Formula  Symmetry  System  Method  Result
ScTiPd3  I4mm, tetragonal  -  r²SCAN  K0 150 GPa
La3BiThO4Te  P4mm  temperature: 300, mass of: O, mass: 13.0  Boltzmann equation in r²SCAN, with O's mass set to 13  coherence fraction κC/(κP + κC) at room temperature from r2SCAN BTE calculations with one element's mass modified 2.45 %; Γ_4ph/Γ_total of heat-carrying phonons at room temperature (r2SCAN, BTE, mass of one element changed) 9.2 %; phonon mean free path at 50% cumulative lattice thermal conductivity at room temperature (BTE, r2SCAN, one element's mass changed) 23.0 nm; lattice thermal conductivity along the a axis at room temperature from the Boltzmann transport equation in r2SCAN with the atomic mass of one element changed 8.09 W m-1 K-1; b-axis lattice thermal conductivity at room temperature (BTE, r2SCAN) with the atomic mass of one element changed 8.09 W m-1 K-1; c-axis lattice thermal conductivity at room temperature from the Boltzmann transport equation in r2SCAN with the atomic mass of one element altered 2.45 W m-1 K-1